Simulation summary

With WC, we obtain for Ba₂ZnAgN (P4/mmm) a formation energy per atom of -0.35 eV per atom.
With DFT (LDA), we obtain for CaLaS₂ (R3̄m) a formation energy per atom of -2.30 eV per atom.
With r2SCAN+rVV10, we obtain for OsNi5 (Cmmm) a formation energy per atom of 0.14 eV per atom.
With optPBE-vdW, we obtain for ZrTi₂VGe₂ (P4mm) a formation energy per atom of -0.46 eV per atom.